crystal & space group & theory & result \\
\hline
Cs$_6$WCl$_{12}$ & #148 & r²SCAN+rVV10 & minimum tungsten–chlorine bond distance d$_{min}$ 2.30 angstrom; minimum cesium–chlorine bond distance d$_{min}$ 3.35 angstrom \\
Tb5Zr3Ni16As12 & P-62m & r²SCAN & minimum nickel–arsenic bond distance d$_{min}$ 2.26 angstrom; minimum zirconium–arsenic bond distance d$_{min}$ 2.65 angstrom; minimum terbium–arsenic bond distance d$_{min}$ 2.94 angstrom \\